1. Ca$_{3}$Cu$_{4}$Si$_{4}$ (space group Immm), (011) surface: r²SCAN specific surface energy 1.15 J/m^2